Computed values

Y2LuScO6 (P3m1) by GGA-PBE → harmonic mean of the directional hole effective masses 0.904 m0
rhombohedral gallium monosulfide (No. 160), under uniaxial strain of +3.6% in the [0001] direction by GGA-PBE → harmonic mean of the directional hole effective masses 0.497 m0
cubic Al$_4$As$_3$Sb (No. 215), under uniaxial strain of -1.5% in the [001] direction by GGA-PBE → harmonic mean of the directional hole effective masses 0.191 m0, strain energy E$_s$ 1.163 meV per atom, tension-positive uniaxial stress -0.963 GPa
rhombohedral NaCuCl$_2$ (sodium copper chloride) (No. 166) by GGA-PBEsol (remark: doubtful) → harmonic mean of the directional hole effective masses 2.014 m0
trigonal MgCdZnO$_3$ (magnesium cadmium zinc oxide) (No. 156), under uniaxial strain of -0.75% in the [1$\bar{1}$00] direction by WC → harmonic mean of the directional hole effective masses 1.084 m0
hexagonal MoWS$_4$ (molybdenum tungsten sulfide) (No. 187), (0001) biaxial strain, ε$_∥$ = +1.6%, ε$_⊥$ = 0 by optB88-vdW → harmonic mean of the directional hole effective masses 0.687 m0
trigonal CdPbSSe (No. 156) by GGA-PBEsol (remark: doubtful) → harmonic mean of the directional hole effective masses 1.100 m0
monoclinic YScAlN$_3$ (yttrium scandium aluminum nitride) (No. 12) by r²SCAN → harmonic mean of the directional hole effective masses 0.424 m0
Sr2HfZrO6 (P4/mmm), at 5 GPa by BLYP (remark: doubtful) → harmonic mean of the directional hole effective masses 1.302 m0
trigonal S$_3$Se$_3$Sn$_2$Ti (No. 156) by r2SCAN+rVV10 → harmonic mean of the directional hole effective masses 0.240 m0
InGaSe$_2$ (indium gallium selenide), two-dimensional structure, fixed InGaS$_2$ cell by PBEsol+D3 → harmonic mean of the directional hole effective masses 0.267 m0
CdZn3O4 (Amm2), +0.5% biaxial strain in the (001) plane by GGA-PBE (remark: doubtful: the gap is so narrow that the bands may be inverted) → harmonic mean of the directional hole effective masses 0.181 m0
Mg2Zn3S5 (R3m), -3% biaxial strain in the (0001) plane by GGA-PBEsol → harmonic mean of the directional hole effective masses 0.518 m0, strain energy E$_s$ 16.13 meV per atom, ⟨σ$_∥$⟩ (tension positive) -4.212 GPa
ilmenite-type magnesium metagermanate (No. 148) by GGA-PBEsol (remark: doubtful) → harmonic mean of the directional hole effective masses 2.033 m0
rhombohedral Al$_2$SeTe (No. 160) by rSCAN → harmonic mean of the directional hole effective masses 0.434 m0
tetragonal lead(II) tungstate, at 6 gigapascals by mBJ → harmonic mean of the directional hole effective masses 1.341 m0